Formula, Case, Method, Remark, "log10 of the reactive uptake coefficient at 300 °C, excluding site blocking by the layer"
reaction Mo((CH3)3CN)2Cl2* → Mo((CH3)3CN)2Cl* + Cl* on Mo(110) precovered with 3.4 C2H5 per nm², 1.75 nm² cell, harmonic transition-state theory on r2SCAN+rVV10//rev-vdW-DF2, "the same calculation in rev-vdW-DF2 missed its lab check on clean surfaces' barriers; the saddle has no imaginary mode on a rigid slab; may be too fast, as any rise to the separated fragments isn't counted", 0.0
the reaction Ir(MeCp)(chd)* → Ir(cyclo[C(CH2)CHCHCHCH])(chd)* + H* on Ir(211) precovered with 7.7 O per nm², "1.82 nm² cell, chd: 1,3-cyclohexadiene", harmonic transition-state theory on RPBE//rev-vdW-DF2, "may be too fast, as any rise to the separated fragments isn't counted", -29.9
"SiH4* → SiH3* + H* step on ruthenium(0001) carrying 3.1 preadsorbed N,N'-dimethylacetamidinate (Me-amd) ligands per nm²", "1.59 nm² cell, Me-amd: N,N'-dimethylacetamidinate", harmonic transition-state theory on optB88-vdW//rev-vdW-DF2, the same calculation in rev-vdW-DF2 missed its lab check on clean surfaces' barriers; any barrier to entering the layer is left out, 0.0